Pb2Sn2SSe2Te in #25 was studied in ωB97X (remark: doubtful: it includes the strain energy of another functional's geometry), where its mixing energy relative to Pb4SSe2Te and Sn4SSe2Te in the Pmm2 structure equals -16.71 meV per atom.